An O atom (bonded to 1 In, 1 Ga and 3 Zn; 3.32 Å from the defect) at an O vacancy (charge +2; the missing O was bonded to 1 Ga and 3 Zn; nearest metals Zn at 2.1 Å, Zn at 2.6 Å, Zn at 2.7 Å, Ga at 2.9 Å and In at 3.5 Å) in InGaZnO4 (amorphous) was studied in DFT (r2SCAN) (remark: such values missed their lab check; a learned potential made the glass), where its quadrupole coupling C_Q of ¹⁷O equals -3.58 MHz and its field-gradient asymmetry η equals 0.28. An O atom (bonded to 1 In, 1 Ga and 1 Zn; 2.46 Å from the defect) at interstitial H (charge -1; as H on metal; nearest metals Zn at 1.5 Å, Ga at 2.1 Å, In at 2.6 Å, In at 3.2 Å and Ga at 3.5 Å) in amorphous multicomponent oxide with In, Ga and Zn cations in a mole ratio of 2:1:1 was studied in LAK on r²SCAN geometries (remark: such values missed their lab check; a learned potential made the glass; usually not the lowest form at this charge), where its quadrupole coupling C_Q of ¹⁷O equals 3.75 MHz.